According to HSEsol, Al2GaScO6 in R3, #146 has a calculated minimum vertical band gap of 5.886 eV.
At the hybrid DFT (HSE06) level, a sheet of SnGeSe2 (+4% biaxial strain in its plane) shows a calculated minimum vertical band gap of 1.703 eV.